We ran SOGGA on a (100)-oriented ZnBeGe2As4 surface (space group I-4, No. 82) (11.0 Å thick) and found that its calculated band gap is 0.70 eV.
We ran HSEsol on the (110) surface of RuCoGaGe (space group F-43m) (6.2 Å film) and found that its calculated band gap is 0.00 eV.
We ran HSE06 hybrid DFT on Sr6Se2Te3S (space group Cm) and found that its calculated band gap is 2.51 eV.
We ran LDA (VWN) on TiWSiGe3 (space group C2, No. 5) and found that its calculated band gap is 0.00 eV.
When the (001) surface of CoGa2Al6 (space group Immm) (6.2 Å film) is calculated with r2SCAN+rVV10, the calculated band gap is 0.00 eV.
When a (100)-oriented Sn5Se5S surface (space group C2/m, No. 12) (12.2 Å thick) is calculated with HSE12s, the calculated band gap is 0.00 eV.
When the (100) surface of SrCa2Cu9 (space group C2/m) (4.2 Å film) is calculated with HSE06 hybrid DFT, the calculated band gap is 0.00 eV.
We ran DFT-LDA on the (110) surface of InGaBi2 (space group I-42d) (6.9 Å film) (remark: doubtful: the gap is so narrow that the bands may be crossed or inverted) and found that its calculated band gap is 0.08 eV.
When a (010)-oriented ordered BaSn0.5Ge0.5 surface (space group Amm2, No. 38) (5.2 Å thick) is calculated with DFT (PBEsol), the calculated band gap is 0.00 eV.
We ran HSEsol on a (010)-oriented In2Sc3Se6 surface (space group C2/m, No. 12) (17.3 Å thick) and found that its calculated band gap is 0.00 eV.
We ran DFT (PBEsol) on Sn4Hg2TeSSe4 (space group Cmmm, No. 65) and found that its calculated band gap is 0.00 eV.
When a (10-10)-oriented ZnV2N surface (space group P63/mmc, No. 194) (9.9 Å thick) is calculated with r2SCAN+rVV10, the calculated band gap is 0.00 eV.
When a (11-20)-oriented Ca3SeC3 surface (space group P-6m2, No. 187) (8.1 Å thick) is calculated with r2SCAN meta-GGA, the calculated band gap is 1.15 eV.
We ran HSE06 hybrid DFT on the (11-20) surface of ZrAuIn (space group P63/mmc) (9.6 Å film) and found that its calculated band gap is 0.00 eV.
We ran HSEsol on the (100) surface of HfNb5C4 (space group C2/m) (19.9 Å film) and found that its calculated band gap is 0.00 eV.
We ran HSE06 hybrid DFT on a (001)-oriented NbTiSc2Ge2 surface (space group P-4m2, No. 115) (22.0 Å thick) and found that its calculated band gap is 0.00 eV.